hybrid DFT (HSE06) run on triclinic NiV3O9 (P-1, no. 2) finished: calculated band-gap energy = 2.3 eV
DFT (r2SCAN) run on Sr2Cu2ThS5 (C2/m) finished: ΔH_f = -1.8 eV/atom
hybrid DFT (HSE06) run on Ca7BeNb8F48 (P1) finished: ΔH_f = -3.5 eV/atom
DFT (r2SCAN) run on Ca5Pd24Ag3 (Cmm2), (112) surface finished: γ_surf = 1.4 J/m2
DFT (r2SCAN) run on hexagonal HoGaO3 (P6_3cm, no. 185) finished: ΔH_f = -3.0 eV/atom
DFT (r2SCAN) run on monoclinic AgPHSF (P2_1/c, no. 14) finished: V/N = 17 Å³ per atom
r²SCAN+rVV10 run on tetragonal Pd8BiS (I4/mmm, no. 139) finished: bulk modulus K = 92 GPa
RPBE run on (010) orthorhombic Mo3Ni11C2 surface (Cmmm, no. 65), slab: large finished: energy of hydrogen adsorption with the revised Perdew–Burke–Ernzerhof (RPBE) functional = -0.20 eV, energy of adsorption of CO (GGA-RPBE) = -0.64 eV, E_ads(H) − E_ads(CO) (RPBE) = 0.44 eV
PBEsol against the same mixture run on cubic V2GaAl20 (Fd-3m, no. 227), compare: mixture finished: ΔE vs. competing-phase mixture (PBEsol) = 10 meV/atom
DFT (r2SCAN) run on orthorhombic CsSc4Se6 (Pmm2, no. 25) finished: ΔH_f = -1.9 eV/atom
hybrid DFT (HSE06) run on cubic Eu2RuH6 (Fm-3m, no. 225) finished: calculated E_g^dir = 1.83 eV
a hydrogen-like model (on r²SCAN's band mass) run on gamma-sodium aluminate, F dopant on an O site (remark: a hydrogen-like estimate) finished: HSE06 energy separation between the deepest defect level and the nearest band edge = 0.17 eV, impurity donor depth below the bottom of the conduction band with the HSE06 hybrid functional = 0.17 eV
HSE06+D3 run on tetragonal MgCd2ZnTe4 (I-4, no. 82) finished: ΔH_f = -0.6 eV/atom
DFT (r2SCAN) run on orthorhombic Si9O17 (Immm, no. 71) finished: calculated band-gap energy = 6.0 eV
hybrid DFT (HSE06) run on LiFeO2 (Cmc21) finished: calculated E_g^dir = 3.39 eV, volumetric mass density = 4.29 g/cm3, energy relative to competing phases = 46 meV/atom [measured: LiFeO2 (cubic, Fm-3m): density 4.368 g/cm³ (single crystal)]
r²SCAN+rVV10 run on Cd3TeSeS (P3m1) finished: V/N = 29 Å³ per atom
DFT (r2SCAN) run on L12 Pt3Ga (Pm-3m), (221) surface finished: γ_surf = 1.7 J/m2
DFT (r2SCAN) run on orthorhombic CoNi15Cu4 (Cmme, no. 67) finished: V/N = 11 Å³ per atom
DFT (r2SCAN) run on cubic Ta3WCo12 (Im-3m, no. 229) finished: ΔH_f = 0.0 eV/atom
DFT (r2SCAN) run on Tb2Al2Si3 (R-3m) finished: ΔH_f = -0.5 eV/atom
r²SCAN+rVV10 run on hexagonal RbPb4(AsO4)3 (P6_3, no. 173) finished: energy relative to competing phases = -10 meV/atom
r²SCAN+rVV10 run on (010) monoclinic CuGaTeSe surface (Cc, no. 9) finished: IP = 5.1 eV
DFT (r2SCAN) run on (001) orthorhombic MnFe7Co3Al surface (Pmm2, no. 25) finished: γ_surf = 1.4 J/m2
the study of doping limits (r²SCAN+rVV10, against HSE06's band edges) run on CuPt-ordered InGaAs2 (R3m, no. 160) finished: Fermi-level limit for hole doping, measured upward from the top of the valence band = -0.69 eV, n-type doping limit below the conduction band minimum = -0.89 eV